compound  case  theory  remark  result
hydrogen interstitial defect in amorphous In-Ga-Zn oxide of metal composition In:Ga:Zn = 1:3:2  number of atoms: 168, sample index: 4, Fermi level: CBM, reference: ½H2  DD-PBE0  a learned potential made the glass; not checked against measurements  formation energy at the most stable site (charge +1) -0.28 eV; formation energy at the most stable site (charge -1, counting only the hydride at -1) -0.02 eV; formation energy at the most stable site (charge -1, as a hydroxyl beside two trapped electrons) -0.73 eV
gas-phase reaction SiH2(NHtBu)2 → SiH2(NHtBu) + NHtBu  -  ωB97M(2)//PBE0-D3(BJ)  not checked against measurements  bond dissociation enthalpy at 298 K 425.4 kJ/mol
hydroxylated α-Al2O3(0001), with 15.3 bridging OH per nm²  adsorbed product of the step O-H* + SiH(NMe2)3 → O-SiH(NMe2)2* + HNMe2, coverage 0.73 per nm²  r2SCAN on r2SCAN+rVV10 geometries  the product may have lower forms  shift of the vacuum level by the adsorbate (relative to the adsorbate-free surface) 0.00 eV
fcc Cu(110) dosed at random with O to 8.3 atoms/nm² and then annealed  configurational average (2 samples), supercell area A = 108 Å²  LAK + Boltzmann transport  the same calculation in r2SCAN missed its lab check  diffuseness 1 - p of electron scattering (share of drift momentum lost, 0 if specular) 0.426; added resistivity times thickness per surface of a thick film (averaged over current directions) 5.62 μΩ cm nm; added resistivity times thickness per surface of a thick film (current along [1-10]) 5.14 μΩ cm nm; added resistivity times thickness per surface of a thick film (current along [001]) 6.10 μΩ cm nm